Calculated properties

ScInZnSe3 [Cmcm] was studied in PET-OMat-S (machine-learned potential), where its ΔH_f equals -1.00 eV per atom.
Within SevenNet-l3i5 (machine-learned potential), the (10-11) Mg6PtAg2 surface [P-3m1, trigonal] (film thickness 3.7 Å) is found to have a surface energy of 0.73 J/m^2.